Calculated properties

## tetragonal La<sub>2</sub>ScGe<sub>2</sub>(100) [P4/mbm, #127], 11.2-Å-thick slab
HISS+SOC results
remark: doubtful: it includes the strain energy of another functional's geometry
surface energy: 1.3 J m⁻²

## Ta₂WMoP₄ (tantalum tungsten molybdenum phosphide) [P-6m2, #187], Va(P)⁰ (next to 3 Mo and 3 Ta), 32-atom cell
r2SCAN+D3(BJ) results
density of states within about 0.4 eV of the Fermi energy: 0.465 states/eV per atom

## monoclinic Mg<sub>2</sub>ZnHg<sub>7</sub>S<sub>6</sub>Se<sub>4</sub> [C2, #5]
DFT (PBEsol) results
remark: doubtful: the gap is so narrow that the bands may be crossed or inverted
theoretical electronic band gap: 0.1 eV

## hexagonal HfV<sub>2</sub>B<sub>6</sub>(10-10) [P6/mmm, #191], 13.7-Å-thick slab
mBEEF results
E<sub>vac</sub> − E<sub>F</sub>: 5.5 eV

## KMnTe2 [I-4m2], (100) surface, 10.7 Å film
hybrid DFT (HSE06) results
density of states within about 0.2 eV of the Fermi energy: 0.239 states/eV per atom
spin polarisation in the vicinity of the Fermi level: 100 %
largest local magnetic moment (spin contribution): 4.434 μ_B

## tetragonal Co<sub>2</sub>AgS<sub>4</sub> [I4<sub>1</sub>/amd, #141], P-on-S substitution, substituted fraction x = 1/16
N12 results
remark: doubtful: it includes the strain energy of another functional's geometry
substitutional energy: 0.4 eV

## orthorhombic Sr<sub>5</sub>Pb<sub>3</sub>F [Fmmm, #69], neutral interstitial F, 36-atom cell, chemical potentials of the pure elements
hybrid DFT (HSE06) results
remark: doubtful: it includes the strain energy of another functional's geometry
defect formation enthalpy ΔH<sub>f</sub>: -4.4 eV

## monoclinic Ta<sub>2</sub>Nb<sub>9</sub> [C2/m, #12], neutral Nb vacancy (site 3 of 5), 33-atom host supercell
DFT (r2SCAN) results
average displacement of first-nearest-neighbor atoms away from the defect site: -0.108 angstrom
largest atomic shift in the host crystal: 0.156 angstrom

## CdHgZnTe3 [P3m1], neutral Te vacancy (site 1 of 6), 36-atom cell, from the pure elements
hybrid DFT (HSE06) results
defect formation enthalpy ΔH<sub>f</sub>: 2.0 eV

## rhombohedral CoPt<sub>2</sub>Al<sub>4</sub>(0001) [R-3m, #166], 13.5-Å-thick slab
DFT (r2SCAN) results
average nearest-neighbour interatomic distance: 2.518 angstrom
height difference between the highest and lowest nuclei in the film: 11.70 angstrom
smallest interatomic separation: 2.499 angstrom

## ditungsten trinitride, C-on-N substitution (3-fold site) in a sheet, substituted fraction x = 1/21
HISS results
density of states within about 0.4 eV of the Fermi energy: 0.249 states/eV per atom

## tetragonal ScTa<sub>4</sub>Fe<sub>5</sub>(101) [P4/mmm, #123], 8.9-Å-thick slab
DFT (r2SCAN) results
magnetic moment per atom: 0.7 μB per atom